[PBE0] NaH2P3O6F6 [C2/c]: cell volume per atom = 19.1 Å³ per atom
[r²SCAN+rVV10] Te8IBr [P1]: formation energy = -0.04 eV/atom
[GGA-PBE] AgPbF8 [C2/m]: max. atomic moment = 0.37 Bohr magnetons, volume magnetization μ_0M = 0.00 T, min(E_non-FM) − E_FM = -10 meV per magnetic atom
[r²SCAN+rVV10] KZn2Sb2 [I4/mmm]: calculated E_gap = 0.00 eV
[GGA-PBE] Ta2ReB6 [P-6m2]: cell volume per atom = 9.6 Å³ per atom
[PBEsol+DMFT at 600 K with U = 8.1 eV] Ba2Co2As2Cl [I4/mmm], u: 8.1, double counting: following, kelvin: 600: magnetic-ion share of the DMFT DOS at the gap edge where that share is smaller (0 if gapless or if a wide band sets the gap) = 0.0 %
[r²SCAN] Ba3Sr4Pd [I4/m]: max. atomic moment = 0.09 Bohr magnetons, volume magnetization μ_0M = 0.01 T, magnitude of the spin polarisation of the Fermi-level density of states = 18 %, min(E_non-FM) − E_FM = 23 meV per magnetic atom
[HSE] LuGaO3 [P63/mmc]: total magnetic moment per atom = 0.00 Bohr magnetons per atom